With r2SCAN, we obtain for SrRhBi2 (Immm) a magnetic moment of 0.00 μB per atom.

Calculations on ErNiP (P63/mmc) with r2SCAN (remark: 4f moments left out) yield a magnetic moment of 0.00 μB per atom.

Calculations on Ta2Ni3 (I4/mmm) with r2SCAN yield a magnetic moment of 0.21 μB per atom.

With r²SCAN+rVV10, we obtain for Y4BeI5 (C2/m) a magnetic moment of 0.00 μB per atom.

Calculations on Y$_{16}$Al$_{15}$VO$_{48}$ (P$\bar{1}$, no. 2) with r²SCAN0 (remark: the magnetic order is undecided) yield a magnetic moment of 0.03 μB per atom.

Calculations on Er2Ru3Ge5 (Ibam) with r2SCAN (remark: 4f moments left out) yield a magnetic moment of 0.00 μB per atom.

With r2SCAN, we obtain for PbSi29N40 (Pm) a magnetic moment of 0.00 μB per atom.

Calculations on La3Pt4Zn7 (Immm) with r2SCAN yield a magnetic moment of 0.00 μB per atom.

Calculations on alpha-Sr$_2$P$_2$O$_7$ with r²SCAN+rVV10 yield a magnetic moment of 0.00 μB per atom.

Calculations on Ba3Lu2O6 (Cmce) with r2SCAN yield a magnetic moment of 0.00 μB per atom.

With r2SCAN, we obtain for SrNi$_4$Sn$_2$ (I4/mcm, no. 140) a magnetic moment of 0.00 μB per atom.

Calculations on Y4BiIn3(AsO4)8 (I-42m) with B3LYP yield a magnetic moment of 0.00 μB per atom.